Calculated properties

rhombohedral CoFe₆Mn (space group No. 166) | DFT-r2SCAN | wavelength of the dip in reflectivity: 440 nm | reflectance at the local minimum of the reflection spectrum: 49 %
Sr3AgAl4 (space group Pmmn) | DFT-r2SCAN | wavelength of the dip in reflectivity: 430 nm | reflectance at the local minimum of the reflection spectrum: 48 %